Simulation summary

Compound, Space group, System, Functional, Remark, Result
TaTi2SiC4, P3m1, -, DFT-LDA, -, electronic DOS in a window of about ±0.2 eV centered on the Fermi energy 0.361 states/eV per atom
Sr2Ag2CoO2S2, I4/mmm, -, DFT (PBEsol), -, electronic DOS in a window of about ±0.2 eV centered on the Fermi energy 0.432 states/eV per atom; spin polarization around the Fermi energy -82.91 %; Voigt–Reuss–Hill shear modulus 36.77 GPa; aggregate Young's modulus Y (VRH) 96.17 GPa; elastic stiffness coefficient c11 152.2 GPa; elastic stiffness coefficient c12 92.78 GPa
Ba5In, P4/mmm, +1.2% biaxial strain in the (100) plane, hybrid DFT (HSE06), -, electronic DOS in a window of about ±0.2 eV centered on the Fermi energy 1.178 states/eV per atom; E_strain 1.257 meV atom⁻¹; direction-averaged in-plane stress σip (positive for tension) 0.301 GPa
YPdAg4, F-43m, on the lattice of CaPdAg4, vdW-DF2, -, electronic DOS in a window of about ±0.2 eV centered on the Fermi energy 0.714 states/eV per atom
Au3Li, P4/mmm, -, DFT (PBEsol), -, electronic DOS in a window of about ±0.2 eV centered on the Fermi energy 0.260 states/eV per atom; isotropically averaged Drude plasma energy 7.862 eV; free-carrier plasma energy in the ab plane 8.404 eV; Drude ħω_p (c-axis component) 6.649 eV; mean ρ0 × λ over crystal directions 9.917 10⁻¹⁶ Ω m²; basal-plane resistivity scaling figure of merit (ρ0λ) 9.033 10⁻¹⁶ Ω m²
ordered Hf0.5Ti0.5V2, F-43m, -, hybrid DFT (HSE06), -, electronic DOS in a window of about ±0.2 eV centered on the Fermi energy 1.892 states/eV per atom
hafnium lead carbide MAX phase, -, -, DFT-LDA, -, electronic DOS in a window of about ±0.2 eV centered on the Fermi energy 0.387 states/eV per atom
Heusler TiNi2In, -, -, DFT (r2SCAN), -, electronic DOS in a window of about ±0.2 eV centered on the Fermi energy 0.828 states/eV per atom; average band velocity magnitude at EF 2.963 10⁵ m/s; Voigt–Reuss–Hill shear modulus 53.31 GPa; aggregate Young's modulus Y (VRH) 144.3 GPa; elastic stiffness coefficient c11 206.5 GPa; elastic stiffness coefficient c12 142.8 GPa
La2GeSi, Amm2, -, hybrid DFT (HSE06), -, electronic DOS in a window of about ±0.2 eV centered on the Fermi energy 0.651 states/eV per atom; average band velocity magnitude at EF 3.607 10⁵ m/s
Co5Pt, Cmmm, -, hybrid DFT (HSE06), -, electronic DOS in a window of about ±0.2 eV centered on the Fermi energy 0.279 states/eV per atom; spin polarization around the Fermi energy -34.88 %; largest on-site spin moment 2.200 μB
TaNi2B2, I4/mmm, -, hybrid DFT (HSE06), -, electronic DOS in a window of about ±0.2 eV centered on the Fermi energy 0.380 states/eV per atom
Zr4N3O, Cmmm, -, DFT-LDA, -, electronic DOS in a window of about ±0.2 eV centered on the Fermi energy 0.364 states/eV per atom
RuCuBi2O6, R3, -, DFT (PBEsol), not the ground state, electronic DOS in a window of about ±0.2 eV centered on the Fermi energy 0.604 states/eV per atom; spin polarization around the Fermi energy -14.42 %; Voigt–Reuss–Hill shear modulus 26.08 GPa; aggregate Young's modulus Y (VRH) 69.83 GPa; elastic stiffness coefficient c11 191.6 GPa; elastic stiffness coefficient c12 148.2 GPa
Ni3In2Se2, R-3m, -, optB88-vdW, -, electronic DOS in a window of about ±0.2 eV centered on the Fermi energy 0.559 states/eV per atom
Ba2CuAgGe6, Amm2, -, DFT-LDA, -, electronic DOS in a window of about ±0.2 eV centered on the Fermi energy 0.224 states/eV per atom
CaNiCu4, P-6m2, -, BLYP, -, electronic DOS in a window of about ±0.2 eV centered on the Fermi energy 0.386 states/eV per atom
TaRhPt, P6_3/mmc, -, WC, -, electronic DOS in a window of about ±0.2 eV centered on the Fermi energy 0.640 states/eV per atom
PtRh2Cd, Cmmm, -, DFT (r2SCAN), -, electronic DOS in a window of about ±0.2 eV centered on the Fermi energy 0.963 states/eV per atom; average band velocity magnitude at EF 4.296 10⁵ m/s
ordered Mg0.5Zn0.5RhGa, P-3m1, -, hybrid DFT (HSE06), -, electronic DOS in a window of about ±0.2 eV centered on the Fermi energy 0.324 states/eV per atom
Ti3W3Ge2Si, P-62m, -, DFT (r2SCAN), -, electronic DOS in a window of about ±0.2 eV centered on the Fermi energy 0.737 states/eV per atom
W2GaC, P6_3/mmc, at 3 GPa, AM05, -, electronic DOS in a window of about ±0.2 eV centered on the Fermi energy 0.511 states/eV per atom
PdNi2Sn4, R-3m, -, DFT-LDA, -, electronic DOS in a window of about ±0.2 eV centered on the Fermi energy 0.358 states/eV per atom
Pt2B, Fm-3m, -, hybrid DFT (HSE06), -, electronic DOS in a window of about ±0.2 eV centered on the Fermi energy 0.213 states/eV per atom; average band velocity magnitude at EF 12.79 10⁵ m/s
CaPtZn2, P4/mmm, -, r²SCAN+SOC, -, electronic DOS in a window of about ±0.2 eV centered on the Fermi energy 0.381 states/eV per atom